First-principles data

MgZn3S4 in Pmn21 was studied in r2SCAN, where its density equals 3.56 g/cm³, its energy above competing phases equals 15 meV/atom and its cohesive energy equals 3.37 eV/atom.